Task: estimate the r2SCAN meta-GGA result for Cu4P3Se4 (P-1).
Answer: ΔHf -0.19 eV per atom

Task: estimate the TPSS result for RbTlAu2I4 (I222) (remark: doubtful: it includes the strain energy of another functional's geometry).
Answer: ΔHf -0.60 eV per atom

Task: estimate the PET-MAD-S 1.6 (machine-learned potential) result for Zr5Ga6 (Cmmm).
Answer: ΔHf -0.69 eV per atom

Q: What does HSE06 hybrid DFT give for TaMnIrRh (I-4m2) (remark: doubtful: it relaxed to a cell whose proportions differ from the given one's by over 8%)?
A: The ΔHf is -0.71 eV per atom.

Q: What does vdW-DF-cx give for Pb2Ge3HgTe6 (C2/m) (remark: doubtful: it includes the strain energy of another functional's geometry)?
A: The ΔHf is -0.19 eV per atom.

Task: estimate the optPBE-vdW result for Sc2AsSb (Imma) (remark: doubtful: it includes the strain energy of another functional's geometry).
Answer: ΔHf -1.15 eV per atom

Q: What does PET-OMat-S (machine-learned potential) give for Ba2CdBi2 (Cmc21)?
A: The ΔHf is -0.74 eV per atom.

Q: What does HSE06 hybrid DFT give for InNbO4 (Cc)?
A: The ΔHf is -2.27 eV per atom.

Q: What does vdW-DF-C09 give for C6H9InF3NO (P21/c)?
A: The ΔHf is -0.63 eV per atom.

Q: What does DFT (PBEsol) give for GeSc2S4 (Cccm) (remark: doubtful: it relaxed to a cell whose proportions differ from the given one's by over 8%)?
A: The ΔHf is -1.39 eV per atom.

Q: What does MACE-MPA-0 (machine-learned potential) give for KTi2PbO6 (C2/c)?
A: The ΔHf is -2.52 eV per atom.

Q: What does OFR2 give for V4Mo3Ir (P4/mmm)?
A: The ΔHf is -0.23 eV per atom.

Task: estimate the DFT (PBEsol) result for MoRuIrO6 (P-3m1) (P-3m1 order with 33% unlike pairs) (remark: not the ground state).
Answer: ΔHf -1.07 eV per atom

Q: What does optB88-vdW give for Lu2SbBi (R-3m) (remark: doubtful: it includes the strain energy of another functional's geometry)?
A: The ΔHf is -0.90 eV per atom.

Task: estimate the HSE06 hybrid DFT result for Cd2In2O5 (R3m).
Answer: ΔHf -1.34 eV per atom

Q: What does r2SCAN meta-GGA give for K2TeI2Br2 (Amm2)?
A: The ΔHf is -1.25 eV per atom.